Formula; System; Method; Remark; Thermochemical threshold energy at 0 K [eV]
dissociative electron attachment to gas-phase SnH2Cl yielding Cl⁻ and SnH2; -; B2GP-PLYP-D3(BJ)//ωB97X-D3(BJ); not checked against measurements; -0.71
electron-induced loss of a singly charged bromine cation from gas-phase GaBr3(C2H4) leaving neutral GaBr2(C2H4) and 2 free electrons; -; ωB97M-V//ωB97X-D3(BJ); not checked against measurements; 15.17
gas-phase ion-pair formation e⁻ + SiCl(OMe)3 → SiCl(OMe)2⁻ + OCH3⁺ (rearranged) + e⁻; -; ωB97M-V//ωB97X-D3(BJ); not checked against measurements; 10.27
gas-phase dissociative ionization e⁻ + Ru(allyl)I(CO) → Ru(allyl)I⁺ + CO + 2 e⁻; -; r²SCAN-D4//ωB97X-D3(BJ); "not checked against measurements; a ground state's spin is unsure"; 10.10
the gas-phase dissociative ionization e⁻ + SiF2(NEtMe) → SiF(NEtMe)⁺ + F + 2 e⁻; -; ωB97M-V//ωB97X-D3(BJ); not checked against measurements; 12.93
fragmentation of an isolated Si2Br6 molecule into SiBr3⁻ and SiBr3 upon electron attachment; parent molecule: hexabromodisilane; ωB97M-V//ωB97X-D3(BJ); not checked against measurements; -0.02
reaction PH2(NH2)(g) + e⁻ → PH2⁻(g) + NH2(g); -; ωB97M-V//ωB97X-D3(BJ); not checked against measurements; 2.04
gas-phase ion-pair formation e⁻ + GeCl3(NMe2) → GeCl2(NMe2)⁺ + Cl⁻ + e⁻; -; r²SCAN-D4//ωB97X-D3(BJ); not checked against measurements; 7.55